DFT results

At the r2SCAN on PBEsol geometries level, Mo on Cu's site at the 1/2⟨110⟩ 60° dislocation in Cu (space group Fm-3m) (Burgers vector 1/2⟨110⟩, line along ⟨110⟩, glide plane (111), one defect per 7.6 Å of line) (remark: this method missed its lab check) shows a binding energy to the dislocation (positive if they attract) of 0.18 eV. At the r2SCAN meta-GGA level, a substitutional Ga dopant (Ga_C) in diamond (C) (charge -1) (remark: such values missed their lab check) shows an initial-state C 1s binding-energy shift from the perfect crystal (mean over 4 atoms 1.8 Å from the defect's centre) of -2.77 eV and an initial-state C 1s binding-energy shift from the perfect crystal (mean over 11 atoms 2.6 Å from the defect's centre) of -0.86 eV. According to r2SCAN meta-GGA, β-Ga2O3:W (C2/m, [W] = 9.5×10²⁰ cm⁻³, on 2.5% of Ga sites) (periodic array of neutral dopants, site beside 6 O, at the undoped r2SCAN lattice, no spin-orbit coupling) (remark: not checked against measurements; dopant states pin the Fermi level, so the carrier count is an estimate) has a share of the conduction band edge on W of 15 % and a spin splitting of the conduction band edge (minority minus majority) of -0.021 eV. According to RPBE//rev-vdW-DF2, SiF2I2/IrSi(011), Si-terminated, axes b < a < c (remark: the same calculation in rev-vdW-DF2 missed its lab check) has an adsorption energy (negative if bound) of 0.39 eV and a formation energy (against HF(g), SiH4(g), HI(g) and H2(g)) of -2.98 eV. According to r2SCAN meta-GGA, polar orthorhombic (Pca21) HfO2 with Be on 3.12% of the cation sites and compensating vacancies on 1.56% of the O sites ((111) film at 0% biaxial strain, one quasi-random Hf31BeO63 cell, single domain, axis 1 the long one and 3 along the polarization as counted from fluorite) (remark: not checked against measurements) has an elastic constant C44 of 92 GPa, an elastic constant C55 of 83 GPa and an elastic constant C66 of 124 GPa. According to r2SCAN+rVV10, O2 on Se's site in free-standing monolayer PdSe2 (pentagonal) (remark: not checked against measurements) has a formation energy when neutral (from O2 gas and solid Se) of -0.60 eV. At the DD-PBE0 level, substitutional N at the O site in a-InGaZnO with In:Ga:Zn = 3:2:1 (at an O site originally bonded to Ga at 1.85 Å, Ga at 1.88 Å, In at 2.20 Å, Fermi level at the conduction band minimum, against ½N2 and ½O2) (remark: a learned potential made the glass; not checked against measurements, and a related check on crystals missed; one site in one model) shows a formation energy (charge +1) of 5.77 eV and a formation energy (charge -1) of 3.80 eV. According to rev-vdW-DF2//r2SCAN+rVV10, the reaction Ru(tmm)(CO)3 → Ru(tmm)(CO)2* + CO (Ru(tmm)(CO)3 = tricarbonyl(trimethylenemethane)ruthenium) at a full inhibitor layer of butanoic acid (bound by nPrCOOH + OH* → C4H7O2* + H2O; 3.4 per nm²) on amorphous SiO2 film surface with an areal OH density of 4.1/nm² (1.45 nm² cell) (remark: not checked against measurements; one patch of a glass that a learned potential made; the separated products may be too high; the slab has a lower form) has a reaction energy (from the separated reactants to the separated products) of 1.65 eV. At the optB88-vdW//rev-vdW-DF2 level, the reaction Ru(acac)3* → Ru(CH3C(O)CHC(CH2)O)(acac)2* + H* on Ru(0001) precovered with 7.5 H per nm² (1.59 nm² cell, acac: acetylacetonate) (remark: the same calculation in rev-vdW-DF2 missed its lab check on clean surfaces' barriers; any barrier to entering the layer is left out) shows an energy of the transition state relative to the gas-phase reactant of -2.49 eV. According to ωB97M-V/SMD//B3LYP-D4, the aqueous cleavage of the Si-O bond of Si(OSi(OH)3)(OH)2-OSi(OH)3 (a cluster model of SiO2) by HF2⁻ (3 further explicit waters, etchant at 1 mol/L, associative path) (remark: this method missed its lab check) has a Gibbs energy barrier at 25 °C (largest rise from the reactants or any minimum reached first) of 42.6 kJ/mol, a log10 of the Eyring rate per bond in s⁻¹ (25 °C, 1 mol/L of etchant) of 5.3 and a log10 of the second-order Eyring rate constant per bond in L mol⁻¹ s⁻¹ (25 °C, dilute limit) of 7.7. At the r2SCAN+rVV10 level, a freestanding (112)-oriented tetragonal ZrO2 (P42/nmc) thin film with a thickness of 3 cation layers (indexed on a 3.6 × 3.6 × 5.2 Å cell, bare, held to its symmetry) (remark: not checked against measurements; keeps its phase only while its symmetry is held) shows an effective coordination number in cation layer 1 (counted from the surface, mean of both faces) of 4.8 and an effective coordination number in cation layer 2 (counted from the surface, mean of both faces) of 4.7. At the rev-vdW-DF2 level, Al4Ni3 (space group Ia-3d) shows a highest phonon frequency, without LO-TO splitting of 402 cm-1, a zero-point energy of 0.045 eV/atom and a vibrational entropy at 298 K per mole of formula units of 171.1 J/(mol K). According to PBEsol + non-self-consistent spin-orbit coupling on rescaled r2SCAN geometries, WC (space group P-6m2) (remark: not checked against measurements) has a bulk ballistic conductance per area at 300 K (along [2-1-10]) of 0.298 ×10¹⁵ S/m². At the rev-vdW-DF2 on r2SCAN+rVV10 geometries level, single Pt atom on Se-deficient freestanding monolayer 1T-PtSe2, with a closest pair of Se atoms removed from the top and bottom surfaces (remark: not checked against measurements; leaving the opening costs more) shows a barrier to pass through the sheet from where it lands of 1.76 eV. According to r2SCAN meta-GGA, an In atom (neighbours O at 2.08, 2.11, 2.16, 2.17 and 2.30 Å; nearest metal In at 3.33 Å; 2.34 Å from the defect) at an O vacancy (charge +1; the missing O was bonded to 3 In; nearest metals In at 2.1 Å, In at 2.3 Å, In at 2.4 Å, In at 2.8 Å and Ga at 3.7 Å) in amorphous InGaO_x (In/Ga = 3/1) (remark: not checked against measurements; a learned potential made the glass; it may ionize in a larger cell; this method's Ga and In couplings were 30 to 70% too small in two measured radicals; the isotropic part lacks core polarization; this form is never the stable one in HSE06) has an isotropic ¹¹⁵In hyperfine coupling of 638 MHz, a principal ¹¹⁵In hyperfine value (smallest in size) of 614 MHz, a principal ¹¹⁵In hyperfine value (middle in size) of 618 MHz and a principal ¹¹⁵In hyperfine value (largest in size) of 683 MHz. According to scalar-relativistic Hartree-Fock, a single gas-phase pair of neutral Ne and Co atoms (lowest electronic state found, relative to the separate atoms) (remark: not checked against measurements) has an interaction energy (0.15 Å apart) of 9280.0 eV, an interaction energy (0.2 Å apart) of 5266.0 eV, an interaction energy (0.25 Å apart) of 3295.9 eV, an interaction energy (0.3 Å apart) of 2224.2 eV, an interaction energy (0.35 Å apart) of 1527.7 eV and an interaction energy (0.4 Å apart) of 1045.5 eV. According to rev-vdW-DF2, Co(CH2CCH2)(CO) adsorbed on the Co (0001) facet (remark: this method missed its lab check) has a formation energy (against Co(s), CH4(g), H2O(g) and H2(g)) of 4.32 eV. At the transition-state theory on HSE06-D3(BJ)//r2SCAN+rVV10 level, the reaction [C4H9S]* + HfCl4 → Cl* + [C4H9S]HfCl3 at a full inhibitor layer of butanethiol (bound by BuSH + OH* → C4H9S* + H2O; 3.3 per nm²), less one molecule per cell, on amorphous HfO2 film surface with an areal OH density of 6.7/nm² (1.19 nm² cell, gas at 10 Pa) (remark: not checked against measurements; from a constrained structure, not a true saddle; one patch of a glass that a learned potential made; the constraint may raise the top; the separated products may be too high; with estimated vibrations) shows a log10 of the net rate per site in s⁻¹, ignoring competing reactions (150 °C) of -11.8, a log10 of the net rate per site in s⁻¹, ignoring competing reactions (250 °C) of -5.8 and a log10 of the net rate per site in s⁻¹, ignoring competing reactions (350 °C) of -1.7. At the rev-vdW-DF2 level, the decomposition of surface-bound CHCCH to surface-bound CHC and CH on silicon-terminated CoSi2(111) (remark: not checked against measurements) shows a reaction energy (each species adsorbed separately) of 0.91 eV. According to r2SCAN-D4/SMD//B3LYP-D4 with no outer waters, the aqueous conversion of [Co(C2H8N2)(H2O)4]³⁺ (octahedral, singlet, ligand bound by 2 amine N) to [Co(C2H8N2)(H2O)5]³⁺ (octahedral, quintet, ligand bound by 1 amine N) (balanced by liquid water; ligand, in any protonation state: ethylenediamine) (remark: not checked against measurements) has a standard Gibbs energy change at 25 °C of 98.1 kJ/mol. According to r2SCAN meta-GGA, a substitutional Sn impurity at the Ni site (Sn_Ni) in CaF2-type NiSi2 (remark: not checked against measurements) has a relaxation volume of 28.0 Å³, a slope of the formation energy with tensile biaxial strain in the (001) plane of -173 meV/% and a slope of the formation energy with tensile strain under uniaxial stress along [100] of -51 meV/%. At the PBEsol + Boltzmann transport with electron-phonon scattering level, PtBaSb (space group P-6m2) (remark: the same calculation in r2SCAN missed its lab check; without dispersion, so weakly bound layers or chains may lie too far apart) shows a phonon-limited resistivity at 295 K (along a) of 38.3 μΩ cm, a phonon-limited resistivity at 295 K (along c) of 387 μΩ cm, a phonon-limited resistivity at 295 K (from the conductivity's mean over directions) of 54.7 μΩ cm and an electron mean free path at 295 K, as ρλ over the phonon-limited resistivity of 2.69 nm. According to rev-vdW-DF2, the decomposition of adsorbed HfI2 to adsorbed HfI and adsorbed I on silicon-terminated HfSi(210) (indexed with b < c < a) (remark: this method puts whole depositions too far uphill) has a reaction energy (each species adsorbed separately) of 1.01 eV. At the HSE06 hybrid DFT level, a substitutional Mg impurity at the Ga site (Mg_Ga) in monoclinic Ga2O3 (charge 0, spin 1/2, on the Ga site with 6 O at a mean 2.00 Å, about C1 symmetry, nucleus: Ga with 6 O at 1.93 to 2.09 Å, 2.09 Å from the atom with the most spin) (remark: the isotropic part lacks core polarization) shows an isotropic ⁶⁹Ga hyperfine coupling a of -40.4 MHz and an axial ⁶⁹Ga hyperfine coupling b (A∥ = a + 2b) of 0.34 MHz.